First-principles data

| Formula | Case | Method | Remark | q_F from Bader charge analysis, averaged over added F with 1 Ga in the first coordination shell [e] | Average F–Ga distance for added F with 1 bonded Ga neighbours [Å] |
|---|---|---|---|---|---|
| GaN(10-10), with one OH on each top Ga and one H on each top N, after adsorbing 6.1 HF per nm² | 0.99 nm² cell | r2SCAN+rVV10 | a rebuilt layer, which a real surface needn't reach | -0.78 | 1.835 |